{"compound": "(100)-oriented tetragonal CaRh2Ge2 surface", "space_group": "P4/nmm, tetragonal", "system": "6.3 Å film", "method": "HSE06 hybrid DFT", "remark": "doubtful: it includes the strain energy of another functional's geometry", "surface formation energy [J m-2]": 1.2}
{"compound": "(110)-oriented cubic Ba2ZnIn surface", "space_group": "Fm-3m, cubic", "system": "14.5 Å film", "method": "PET-MAD-S 1.6 (machine-learned potential)", "surface formation energy [J m-2]": 0.5}
{"compound": "(11-20)-oriented trigonal ordered Sr0.5Ca0.5CuAs surface", "space_group": "P-3m1, trigonal", "system": "8.3 Å film", "method": "SG4", "remark": "doubtful: it includes the strain energy of another functional's geometry", "surface formation energy [J m-2]": 1.0}
{"compound": "(100)-oriented tetragonal BaGaAl surface", "space_group": "P4/nmm, tetragonal", "system": "6.7 Å film", "method": "PBEsol+D3(BJ)", "remark": "doubtful: it includes the strain energy of another functional's geometry", "surface formation energy [J m-2]": 1.0}
{"compound": "Hf3Si", "space_group": "I4/mmm", "system": "(100) surface, 6.2 Å film", "method": "r2SCAN meta-GGA", "surface formation energy [J m-2]": 1.8}
{"compound": "(100)-oriented orthorhombic Ag2S3 surface", "space_group": "Fdd2, orthorhombic", "system": "12.0 Å film", "method": "DFT-LDA", "remark": "doubtful: it includes the strain energy of another functional's geometry", "surface formation energy [J m-2]": 0.5}
{"compound": "(101)-oriented tetragonal Nb5S4 surface", "space_group": "I4/m, tetragonal", "system": "12.5 Å film", "method": "MS-B86bl", "remark": "doubtful: it includes the strain energy of another functional's geometry", "surface formation energy [J m-2]": 1.4}
{"compound": "(010)-oriented monoclinic SrH2PbO2Br2 surface", "space_group": "Cm, monoclinic", "system": "8.1 Å film", "method": "r2SCAN meta-GGA", "surface formation energy [J m-2]": 0.4}